Computed values

Formula; Case; Method; Remark; BE(Ru 3d5/2) relative to the Fermi edge with single-line experimental calibration [eV]; Ru 3d5/2 binding energy shift relative to the substrate peak [eV]; Initial-state part of BE(Ru 3d5/2) − BE(substrate Ru 3d5/2) [eV]; Screening component of the substrate-referenced ruthenium 3d5/2 binding-energy shift [eV]
Ru(0001)-(1×1)-H with H in all fcc hollows; "surface Ru atom (bonded to 2 H and 9 Ru, and to O of the adsorbate; 0.1 Å above the adsorbate-free surface's top heavy atom; one of 3 alike) beside reacted O3 (split into H2O2 (with H2 from the slab, on Ru) and O (on Ru)), adsorbed at a surface density of 0.99 × 10¹⁴ per cm²"; r2SCAN ΔSCF on r2SCAN+rVV10 geometries; other products may be lower; 280.03; 0.03; 0.08; -0.05